{"formula": "diamond cubic Si", "sg": "Fd-3m", "case": "Re on Si's site, charge 0, spin 1/2, about D2d symmetry, nucleus: Si with 4 Si at 2.35 to 2.36 Å, 3.86 Å from the atom with the most spin, mean of 8 alike", "xc": "PBEsol on HSE06 geometries", "remark": "another electronic state than HSE06's; not a gapped ground state in this method; the isotropic part lacks core polarization", "isotropic ²⁹Si hyperfine parameter A_iso [MHz]": -0.26, "silicon-29 dipolar hyperfine coupling constant (A∥ − A_iso)/2 [MHz]": 0.20}
{"formula": "β-Si3N4", "case": "Y substitutional on Si, charge -2, spin 1/2, about Cs symmetry, nucleus: Si with 4 N at 1.62 to 1.76 Å, 3.07 Å from the atom with the most spin, mean of 2 alike", "xc": "DD-PBE0 on HSE06 geometries", "remark": "this charge is never the stable one; the isotropic part lacks core polarization", "isotropic ²⁹Si hyperfine parameter A_iso [MHz]": -59.0, "silicon-29 dipolar hyperfine coupling constant (A∥ − A_iso)/2 [MHz]": -2.58}
{"formula": "4H-SiC", "case": "C interstitial, 4H polytype, charge 0, spin 1, about Cs symmetry, nucleus: Si with 4 C at 1.78 to 1.89 Å, 2.64 Å from the atom with the most spin", "xc": "r2SCAN on HSE06 geometries", "remark": "the isotropic part lacks core polarization", "isotropic ²⁹Si hyperfine parameter A_iso [MHz]": -54.0, "silicon-29 dipolar hyperfine coupling constant (A∥ − A_iso)/2 [MHz]": -4.57}
{"formula": "alpha-quartz SiO2", "case": "Al substitutional on Si adjacent to a F interstitial, charge +1, spin 1/2, about C1 symmetry, nucleus: Si with 4 O at 1.59 to 1.66 Å, 1.66 Å from the atom with the most spin", "xc": "r2SCAN on HSE06 geometries", "remark": "a lower, rearranged state exists; HSE06, which gave the structure, may spread the hole too far; the isotropic part lacks core polarization", "isotropic ²⁹Si hyperfine parameter A_iso [MHz]": 21.3, "silicon-29 dipolar hyperfine coupling constant (A∥ − A_iso)/2 [MHz]": 0.27}